With HSE, we obtain for CsAuMgTe2 [Cmme] (-3% biaxial strain in the (010) plane) (remark: without LO-TO splitting) a highest Γ-point phonon frequency of 290 cm-1. Calculations on In2ZrBr6 [P-3m1] with r2SCAN+rVV10 yield a mean nearest-neighbor separation of 2.759 angstrom, an a-axis length of 7.406 angstrom, a c-axis length of 6.079 angstrom and a mean distance between the Br site and its first-shell neighbors of 2.625 angstrom. Calculations on Rb2CuAuC4 [Pmmm] (at 1 GPa) with Hartree-Fock+SOC yield a V/N of 28.2 Å3/atom. With GGA-PBEsol, we obtain for Mg2As2S4BrCl [Cm] (on the lattice of Mg2Sb2S4BrCl) a theoretical smallest valence-to-conduction band gap at the same k-point of 1.290 eV. Calculations on Sr2ScRuO6 [Fm-3m] with HSEsol (remark: not the ground state; without LO-TO splitting) yield a highest Γ-point phonon frequency of 873 cm-1. With PBEsol+SOC, we obtain for TiPtO4 [I41md] a direction-averaged hole mass mh (harmonic mean) of 1.566 m_e. With HSE12s, we obtain for TiNiCuAl [F-43m] (-1% biaxial strain in the (001) plane) a lowest q = 0 optical phonon frequency ν_opt (minus sign if imaginary) of 134.0 cm-1. With SevenNet-l3i5 (machine-learned potential), we obtain for Ca2SnGeTe4 [P2/m] a bulk modulus B0 of 38 GPa. With r²SCAN, we obtain for YSc2InN4 [P4mm] (+2.25% biaxial strain in the (001) plane, other dimensions held) a mean nearest-neighbor separation of 2.251 angstrom, a shortest In–neighbor distance in the first coordination shell of 2.299 angstrom and a longest In–neighbour distance in the first coordination sphere of 2.547 angstrom. With LDA, we obtain for Heusler TiFe2Ge (remark: doubtful: the gap is so narrow that the bands may be crossed or inverted) a theoretical bandgap energy of 0.04 eV. Calculations on InAl2P2As [P3m1] with r²SCAN yield a direction-averaged hole mass mh (harmonic mean) of 0.266 m_e. Calculations on Cu2InGaS4 [I-4] with r2SCAN+D3(BJ)-ATM yield a theoretical bandgap energy of 0.84 eV. Calculations on Cs2AgI [P4/mmm] with GGA-PBEsol yield a direction-averaged hole mass mh (harmonic mean) of 0.305 m_e, a GH of 7.23 GPa, an aggregate Young's modulus Y (VRH) of 17.77 GPa, a stiffness matrix element C11 of 20.06 GPa and a stiffness matrix element C12 of 6.49 GPa. Calculations on CaRh2GaSi [I4mm] (at 5 GPa) with PET-OMat-S (machine-learned potential) yield a lowest q = 0 optical phonon frequency ν_opt (minus sign if imaginary) of 153.5 cm-1. Calculations on Cs2RbMg3H9 [R-3m] with r²SCAN (remark: without LO-TO splitting) yield a highest Γ-point phonon frequency of 1256 cm-1. With HSE, we obtain for YGaSe2 [R-3m] an a-axis length of 4.112 angstrom, a c-axis length of 21.82 angstrom, a theoretical density of 4.934 g/cm³ and a mean nearest-neighbor separation of 2.932 angstrom. Calculations on Pb3Mg2Se2Te3 [Imm2] with r²SCAN yield a lowest q = 0 optical phonon frequency ν_opt (minus sign if imaginary) of -120.3 cm-1. Calculations on NaGeO6I [P312] with PBEsol+D3(BJ) (remark: without LO-TO splitting) yield a highest Γ-point phonon frequency of 702 cm-1. Calculations on Ba3Sr3P3ICl2 [Cm] with GGA-PBEsol yield a V/N of 33.1 Å3/atom. Calculations on CaGa3Al4 [P4/mmm] with N12 yield an E_f of -0.13 eV per atom. Calculations on CaCu3 [R-3m] with r²SCAN yield an E_f of -0.08 eV per atom. Calculations on C2HgN2S2 [C2/m] (at 0.5 GPa) with r2SCAN+D3(BJ) yield a theoretical bandgap energy of 2.60 eV. Calculations on CsLiS [R-3m] with r²SCAN yield an electron band mass of 0.49 m_e. Calculations on In3Al3NP5 [P3m1] with HSE yield a V/N of 21.2 Å3/atom.